When ordered W0.25Mo0.75Se2 in P-6m2, #187 (-0.5% strain applied along the [1-100] axis) is calculated with HSE06@PBE, the calculated smallest direct gap is 2.011 eV.